Calculated properties

## CaCs<sub>2</sub>Se<sub>2</sub> [C2/c], P substitutional on Se, substitution level 1/12
PBEsol results
net spin moment of the cell: 1 μB

## chalcopyrite CuInSe2 [I-42d], Fe substituting for Cu, 25% Fe
r2SCAN results
net spin moment of the cell: 3.042 μB
largest spin moment on one atom: 2.900 μB

## NaSr2RuO6 [P21/c], neutral Na-on-Ru antisite, 40-atom cell
r2SCAN results
net spin moment of the cell: 3 μB

## arsenic telluride, Cl substitutional on Te (3-fold site) in a sheet, with 8.33% chlorine
r2SCAN+D3(BJ) results
remark: doubtful: the moment doesn't fit the electron count, so bands are partly filled on this k-mesh
net spin moment of the cell: 0.711 μB
largest spin moment on one atom: 0.061 μB